First-principles data

Compound  Space group  Case  Functional  Remark  Result
4H-SiC  No. 186  O-Ga pair (O(i)–Ga(Si)), 4H polytype, charge 0, spin 1/2, on the quasi-cubic site of Si, about Cs symmetry, nucleus: C with 1 O at 1.35 Å and 2 Si at 1.81 Å, with the most spin  DFT-HSE06  -  isotropic ¹³C hyperfine coupling a 79.8 MHz; axial ¹³C hyperfine coupling b (A∥ = a + 2b) 66.6 MHz; net spin on the atom (in its Voronoi cell) 0.662 electrons; net s spin on the atom (in its PAW sphere) 0.023 electrons; net p spin on the atom (in its PAW sphere) 0.354 electrons
diamond (C)  -  B-B pair (B(C)–B(C)), charge -1, spin 1/2, about D3d symmetry, nucleus: C with 4 C at 1.53 to 1.54 Å, 3.81 Å from the atom with the most spin, mean of 6 alike  r²SCAN on HSE06 geometries  in a test radical the isotropic part was over 25% off the all-electron value  isotropic ¹³C hyperfine coupling a 4.55 MHz; axial ¹³C hyperfine coupling b (A∥ = a + 2b) 1.05 MHz